formula & symmetry & system & method & result \\
\hline
tetragonal AlB$_3$N$_4$ & No. 115 & - & DD-r2SCANH & calculated lowest direct band-gap energy E$_{dir}$ 5.642 eV \\
trigonal Al$_4$CuAg & No. 156 & - & PET-OMAD-S (machine-learned potential) & C44 26.02 GPa; Poisson's ratio from the Hill-averaged bulk and shear moduli 0.356; polycrystalline P-wave velocity 5.057 km s⁻¹; transverse sound velocity v$_t$ of the polycrystalline aggregate 2.391 km s⁻¹; Debye characteristic temperature from elastic data 322.2 K \\
Pt4S3Se5 & P3m1 & +1% biaxial strain in the (0001) plane & r2SCAN+D3(BJ) & DOS within ~0.4 eV of E$_F$ 0.181 states/eV per atom; E$_{strained}$ − E$_{unstrained}$ 2.331 meV/atom; mean in-plane stress σ$_∥$ (positive = tensile) 1.838 GPa \\
orthorhombic SnGe$_2$C & No. 25 & - & PBEsol & calculated VBM–CBM gap 0.00 eV \\
PtSi4C4Sn & P3m1 & +1.5% biaxial strain in the (11-20) plane & BLYP & DOS within ~0.2 eV of E$_F$ 0.147 states/eV per atom; E$_{strained}$ − E$_{unstrained}$ 6.366 meV/atom; mean in-plane stress σ$_∥$ (positive = tensile) 4.952 GPa \\
orthorhombic YNaSeTe & No. 24 & -0.8% biaxial strain in the (001) plane & r2SCAN & a-axis length 7.443 Å; unit-cell parameter b 7.499 Å; unit-cell parameter c 9.777 Å; crystallographic density D$_x$ 3.876 g/cm3; ⟨d$_{NN}$⟩ 2.823 Å; shortest Te–neighbor distance in the first coordination shell 2.957 Å \\
orthorhombic InAl$_3$P$_2$Bi$_2$ & No. 38 & - & r2SCAN & formation energy -0.22 eV atom⁻¹ \\
monoclinic KRbTe$_5$ & No. 8 & - & PET-OMat-S (machine-learned potential) & lowest optical phonon frequency at Γ (imaginary shown as negative) 40.46 cm^-1 \\